| formula | system | functional | remark | result |
|---|---|---|---|---|
| gaseous Ir(O2CH)2 | name: bis(formato)iridium | G0W0@ωB97X-D3(BJ)//ωB97X-D3(BJ) | not checked against measurements | E_B of occupied level 13 (numbered from the HOMO, degenerate levels grouped) 16.1 eV; E_B of occupied level 14 (numbered from the HOMO, degenerate levels grouped) 16.4 eV; E_B of occupied level 15 (numbered from the HOMO, degenerate levels grouped) 16.9 eV; E_B of occupied level 16 (numbered from the HOMO, degenerate levels grouped) 17.6 eV; E_B of occupied level 17 (numbered from the HOMO, degenerate levels grouped) 18.0 eV; E_B of occupied level 18 (numbered from the HOMO, degenerate levels grouped) 21.0 eV |
| gaseous W(CO)5(N2) | name: pentacarbonyl(dinitrogen)tungsten | G0W0@ωB97X-D3(BJ)//ωB97X-D3(BJ) | not checked against measurements | E_B of occupied level 13 (numbered from the HOMO, degenerate levels grouped) 18.8 eV; E_B of occupied level 14 (numbered from the HOMO, degenerate levels grouped) 19.2 eV; E_B of occupied level 15 (numbered from the HOMO, degenerate levels grouped) 20.3 eV; E_B of occupied level 16 (numbered from the HOMO, degenerate levels grouped) 34.6 eV; E_B of occupied level 17 (numbered from the HOMO, degenerate levels grouped) 35.1 eV |
| gaseous NiCp2 | name: bis(cyclopentadienyl)nickel | G0W0@ωB97X-D3(BJ)//ωB97X-D3(BJ) | not checked against measurements | E_B of occupied level 13 (numbered from the HOMO, degenerate levels grouped) 13.0 eV; E_B of occupied level 14 (numbered from the HOMO, degenerate levels grouped) 13.5 eV; E_B of occupied level 15 (numbered from the HOMO, degenerate levels grouped) 13.7 eV; E_B of occupied level 16 (numbered from the HOMO, degenerate levels grouped) 13.9 eV; E_B of occupied level 17 (numbered from the HOMO, degenerate levels grouped) 17.3 eV; E_B of occupied level 18 (numbered from the HOMO, degenerate levels grouped) 17.5 eV |
| gaseous Rh(Me-amd)(CO) | name: carbonyl(N,N'-dimethylacetamidinato)rhodium | G0W0@ωB97X-D3(BJ)//ωB97X-D3(BJ) | not checked against measurements | E_B of occupied level 13 (numbered from the HOMO, degenerate levels grouped) 15.1 eV; E_B of occupied level 14 (numbered from the HOMO, degenerate levels grouped) 15.8 eV; E_B of occupied level 15 (numbered from the HOMO, degenerate levels grouped) 16.4 eV; E_B of occupied level 16 (numbered from the HOMO, degenerate levels grouped) 17.4 eV; E_B of occupied level 17 (numbered from the HOMO, degenerate levels grouped) 18.2 eV; E_B of occupied level 18 (numbered from the HOMO, degenerate levels grouped) 21.3 eV |